When the surface reaction H2O_ads → OH_ads + H_ads on Mo(110) with 4.5 × 10¹⁴ cm⁻² of preadsorbed N(CH3)2 (slab cell with a surface area of 1.12 nm²) is calculated with harmonic transition-state theory on r2SCAN+rVV10//rev-vdW-DF2 (remark: the same calculation in rev-vdW-DF2 missed its lab check on clean surfaces' barriers; the layer rearranges into a higher form than its reference, and a lower one may exist), the log10(k1/s⁻¹), forward step, T = 200 °C is 9.5, the log10(k1/s⁻¹), forward step, T = 300 °C is 9.9, the log10(k1/s⁻¹), forward step, T = 400 °C is 10.2 and the lg(k_rev/s⁻¹) at 300 °C, site-normalised, unit coverages is -4.1.

We ran binary-encounter-Bethe (BEB) theory on G0W0 levels//ωB97X-D3(BJ) on gaseous IrMeCl3 (name: trichloro(methyl)iridium) (remark: not checked against measurements) and found that its electron-impact TICS at 70 eV is 19.8 Å², its electron-impact TICS at 100 eV is 19.0 Å², its electron-impact TICS at 200 eV is 14.9 Å², its electron-impact TICS at 500 eV is 8.64 Å² and its electron-impact TICS at 1000 eV is 5.21 Å².

We ran r2SCAN on a Zn atom (neighbours O at 1.95, 1.95 and 2.03 Å; H at 1.66 Å; nearest metal Ga at 2.90 Å; 1.66 Å from the defect) at an O vacancy holding two H (charge 0; as two H on metals; the missing O was bonded to 1 In and 2 Zn; nearest metals Zn at 2.0 Å, In at 2.0 Å, Zn at 2.3 Å, In at 3.2 Å and Ga at 3.5 Å) in amorphous multicomponent oxide with In, Ga and Zn cations in a mole ratio of 3:1:2 (remark: not checked against measurements; a learned potential made the glass; with the core hole its sign may differ) and found that its Zn 1s binding energy shift in the initial-state approximation, relative to the Zn mean in the pristine film is 0.81 eV and its initial-state zinc 1s core-electron binding energy minus that of the same atom without the defect is 0.80 eV.

We ran PBEsol on r2SCAN geometries on Au on Ta's site in TaN (P-6m2) (remark: not checked against measurements) and found that its Au impurity formation energy, referenced to bulk Au and bulk Ta is 5.56 eV.

When gaseous MoCp2Me (name: bis(cyclopentadienyl)(methyl)molybdenum) is calculated with G0W0@ωB97X-D3(BJ)//ωB97X-D3(BJ) (remark: not checked against measurements), the ionization energy of occupied level 13, counted from the highest, degenerate levels grouped is 13.2 eV, the ionization energy of occupied level 14, counted from the highest, degenerate levels grouped is 13.6 eV, the ionization energy of occupied level 15, counted from the highest, degenerate levels grouped is 13.9 eV, the ionization energy of occupied level 16, counted from the highest, degenerate levels grouped is 14.1 eV, the ionization energy of occupied level 17, counted from the highest, degenerate levels grouped is 17.5 eV and the ionization energy of occupied level 18, counted from the highest, degenerate levels grouped is 18.0 eV.

When a complex of oxygen replacing nitrogen and germanium replacing aluminum in wurtzite AlN (charge -2, atom: O with 3 Al at 1.78 to 1.80 Å, part of the defect) is calculated with r2SCAN ΔSCF (remark: such values missed their lab check), the O 1s core-level shift with respect to O_N in the +1 charge state is -3.09 eV, the initial-state contribution to the O 1s core-level shift relative to substitutional O on the N site in charge state +1 is -3.23 eV and the final-state relaxation contribution to the O 1s BE shift (reference: O on the N sublattice at charge +1) is 0.14 eV.

We ran r2SCAN on a Zn atom (bonded to 4 O; 3.53 Å from the defect) (the lower in coupling of 2 such) at an O vacancy (charge 0; the missing O was bonded to 3 In; nearest metals In at 1.9 Å, In at 2.0 Å, In at 2.6 Å, Ga at 2.7 Å and Ga at 3.2 Å) in amorphous multicomponent oxide with In, Ga and Zn cations in a mole ratio of 2:1:3 (remark: such values missed their lab check; a learned potential made the glass) and found that its ⁶⁷Zn quadrupolar coupling constant C_Q is 25.2 MHz and its asymmetry parameter η of the electric field gradient tensor is 0.63.

When the reaction Si-CH3 + H2S → Si-SH + CH4 of one molecule with one Si-CH3 bond in hydrogenated amorphous silicon carbide (SiC:H) with 42% H (modelled as Si40C44H60) (at one 1.89 Å bond picked as typical, with the attacked Si bonded to 4 C, and the leaving C to 3 H and 1 Si at angles of 111°, 111° and 112° to the bond) is calculated with rev-vdW-DF2 on r2SCAN+rVV10 geometries (remark: the same calculation in r2SCAN+rVV10 missed its lab check on reaction energies; the glass is a bond-switching model), the energy change on reaction (starting from the free gas and the empty glass, by-product lost to the gas phase, negative if energetically favoured) is -0.88 eV.

When In2O3 (Ia-3) with P on 6.25% of the In sites (1.9×10²¹ cm⁻³) (periodic array of neutral dopants, site beside 6 O, at the undoped r2SCAN lattice, site symmetry 2, no spin-orbit coupling) is calculated with HSE06 on r2SCAN geometries (remark: this method missed its lab check; the host is distorted throughout the cell; its carriers just fill a band of the ordered array, and might be free in a random alloy), the calculated doping-induced band gap change between the host-like band edges is -0.319 eV.

We ran HSE06 on a complex of a gallium interstitial and magnesium replacing gallium in monoclinic Ga2O3 (charge +1, spin 1/2, on the Ga site with 6 O at a mean 2.00 Å, about C1 symmetry, nucleus: Ga with 4 O at 1.82 to 2.21 Å and 1 Ga at 2.48 Å, part of the defect and with the most spin) (remark: this charge is never the stable one) and found that its ⁶⁹Ga nuclear quadrupole coupling eQV_zz/h is -20.4 MHz, its ηQ is 0.78, its atomic spin population (Voronoi partitioning) is 0.300 electrons, its integrated s spin density inside the atomic PAW sphere is 0.117 electrons, its p contribution to the site's PAW-sphere spin magnetisation is 0.105 electrons and its integrated d spin density inside the atomic PAW sphere is 0.024 electrons.

When Mg on Si's site next to Si on C's site in 4H-SiC (P63mc) (on the hexagonal site of Si and the quasi-cubic site of C, net spin 1 μB at charge +1 and 0 μB at charge 0, in a metastable form at charge 0) is calculated with DD-r2SCAN (remark: it has rearranged away from the named sites; one charge is never the lowest (negative U); other motions may carry the capture; such barriers missed their lab check, and real ones can be far lower), the nonradiative hole capture barrier in the Marcus approximation, charge state 0 before capture is 0.04 eV.

We ran HSE06//r2SCAN+rVV10 on initially bare tetragonal SrTiO3(001), TiO2-ended, after replacing 14.9 O per nm² by S (1.21 nm² slab cell) (remark: a rebuilt layer, which a real surface needn't reach) and found that its change in vacuum level on surface modification, aligned to the potential in the slab interior is 1.35 eV.

We ran optB88-vdW//rev-vdW-DF2 on SiH2CH3 adsorbed on Si-terminated MnP-type RhSi(011) (axes b < a < c) precovered with 4.4 PF3 per nm² (1.58 nm² cell) (remark: the same calculation in rev-vdW-DF2 missed its lab check on clean surfaces) and found that its reaction energy to form it from the gases CH4, SiH4 and H2 is -0.21 eV and its E_ads − E_ads(clean surface), positive if weaker is 0.72 eV.

We ran HISS on Au on Si's site next to interstitial Si in diamond cubic Si (Fd-3m) (net spin 1 μB at charge 0 and 0 μB at charge -1, in a metastable form at charge 0) (remark: it has rearranged away from the named sites; one charge is never the lowest (negative U); such values missed their lab check) and found that its vertical emission energy for radiative capture of an electron by the defect in charge state 0 is 0.12 eV, its E_opt (vertical), electron photoionization to the conduction band from charge -1 is 0.99 eV, its vertical emission energy for recombination of a valence band hole with the defect in charge state -1 is 0.44 eV and its vertical photoionisation energy for hole release from charge state 0 is 1.30 eV.

When an N atom (in C12H33HfN4; bonded to 2 C and Hf; one of 3 alike) of reacted Hf(NEtMe)4 (turned into C12H33HfN4 (with H from the slab, on O)) on amorphous Al2O3 with 7.2 OH groups/nm² (adsorbed at an areal density of 0.45/nm²) is calculated with HSE06 ΔSCF on r2SCAN+rVV10 geometries (remark: not checked against measurements; one small patch, and a learned potential made the glass; the surface is metastable, as it has a lower form; other products may be lower), the nitrogen 1s core-level shift (CLS) from the N site with 2 C and one Hf as nearest neighbours in an isolated Hf(NEtMe)4 molecule is 0.10 eV.

We ran RPBE on r2SCAN geometries on Au_Ti in a-Ti38B25N37 (site average) (remark: not checked against measurements; a learned potential made the glass; some hops differ from the host atom's; sites were chosen for an easy hop of the host's atom) and found that its defect-pair binding energy with a neighbouring V_Ti (positive: attractive, negative: repulsive) is 0.03 eV.